{"formula": "Pb-Bi compound PbBi", "sg": "P4/mmm, No. 123", "case": "-1% biaxial strain parallel to (110)", "xc": "PET-OMAD-S (machine-learned potential)", "volume [Å^3/atom]": 30.1}
{"formula": "iron nickel bromide (FeNiBr4)", "case": "free-standing 2D crystal", "xc": "PBE", "calculated energy band gap [eV]": 0.00}